{"formula": "ordered CdSe0.5Te0.5", "sg": "R3m", "xc": "r2SCAN meta-GGA", "bulk modulus B [GPa]": 45}
{"formula": "PbZn3Se2Te2", "sg": "Cm", "case": "+2.4% biaxial strain in the (010) plane", "xc": "DFT (PBEsol)", "strain energy per atom [meV atom⁻¹]": 6.562, "average of the two in-plane principal stresses (tension taken as positive) [GPa]": 1.665}